First-principles data

Au3IrOF4 [P-1] by r2SCAN+rVV10 -> formation energy from the elements -0.95 eV/atom
Ni2O(SO4) [I41/amd] by HSE06 hybrid DFT (remark: the magnetic order is undecided) -> magnetic moment per atom 0.00 μ_B/atom
La2Ni2O5 [C2/c] by r2SCAN+U -> bulk modulus 136 GPa
MnSiO4 [I41md] by r2SCAN meta-GGA -> calculated electronic band gap 1.26 eV